| crystal | space group | case | functional | remark | surface energy [J m-2] |
|---|---|---|---|---|---|
| CoSiV | Pnma | (100) facet, 8.8 Å thin film | BLYP | doubtful: it includes the strain energy of another functional's geometry | 2.35 |